Simulation summary

La2Pt4ZnSi3 in P-4m2; r²SCAN; 11 component of the elastic stiffness tensor in Voigt notation: 223 GPa; 12 component of the elastic stiffness tensor in Voigt notation: 84.6 GPa; 13 component of the elastic stiffness tensor in Voigt notation: 125 GPa; 33 component of the elastic stiffness tensor in Voigt notation: 210 GPa; 44 component of the elastic stiffness tensor in Voigt notation: 61.3 GPa; 66 component of the elastic stiffness tensor in Voigt notation: 10.6 GPa
YZn3 in Pnma; r²SCAN; 44 component of the elastic stiffness tensor in Voigt notation: 45.5 GPa; 55 component of the elastic stiffness tensor in Voigt notation: 47.0 GPa; 66 component of the elastic stiffness tensor in Voigt notation: 62.2 GPa
Ba8In2Sn in C2/m; r²SCAN; 11 component of the elastic stiffness tensor in Voigt notation: 24.7 GPa; 12 component of the elastic stiffness tensor in Voigt notation: 8.4 GPa; 13 component of the elastic stiffness tensor in Voigt notation: 8.1 GPa; 22 component of the elastic stiffness tensor in Voigt notation: 32.3 GPa; 23 component of the elastic stiffness tensor in Voigt notation: 10.4 GPa; 33 component of the elastic stiffness tensor in Voigt notation: 27.3 GPa
Y4Pd3Ge in Pmm2; r²SCAN; 44 component of the elastic stiffness tensor in Voigt notation: 35.2 GPa; 55 component of the elastic stiffness tensor in Voigt notation: 19.6 GPa; 66 component of the elastic stiffness tensor in Voigt notation: 41.3 GPa